Calculated properties

formula; space group; case; method; remark; highest phonon wavenumber at q = 0 (without LO–TO splitting) [cm⁻¹]
Al2CuNi; Imm2, #44; -; PET-OMat-S (machine-learned potential); without LO-TO splitting; 379
Tl2ClBr; R-3m, #166; -; PET-MAD-S 1.6 (machine-learned potential); without LO-TO splitting; 121
ZrHfN2; P4/mmm, #123; -; DFT-PBE; without LO-TO splitting; 500
Al4GaP4As; Cm, #8; -; MACE-MPA-0 (machine-learned potential); without LO-TO splitting; 425
MoGeSi; I4mm, #107; -; DFT-PBE; without LO-TO splitting; 352
RuNiAl2; P4/mmm; -; DFT-PBEsol; without LO-TO splitting; 387
SnZrS4; P2/m, #10; -; MACE-MPA-0+D3(BJ) (machine-learned potential); without LO-TO splitting; 323
AlIn2PAs2; Cm, #8; -; DFT-PBE; without LO-TO splitting; 396
Al2Ga3PAs4; R3m, #160; -; SevenNet-l3i5 (machine-learned potential); without LO-TO splitting; 412
Ni2GeSi; P2_1/m, #11; -; MACE-MPA-0 (machine-learned potential); without LO-TO splitting; 355
SnPtSe4; Imma; -; PET-OMat-S (machine-learned potential); without LO-TO splitting; 220
InBP2; R3m, #160; -; MACE-MPA-0 (machine-learned potential); without LO-TO splitting; 596
Al4ZnCu; I422, #97; -; PET-OMAD-S (machine-learned potential); without LO-TO splitting; 304
AlGaInAs3; Cm, #8; -; PET-OMAD-S+D3(BJ) (machine-learned potential); without LO-TO splitting; 355
C; R-3m, #166; two-dimensional structure, 4-layer stack; r2SCAN+rVV10; "doubtful; without LO-TO splitting"; 1604
Zn2Mg2STe3; Cm, #8; -; PET-OMAD-S (machine-learned potential); without LO-TO splitting; 340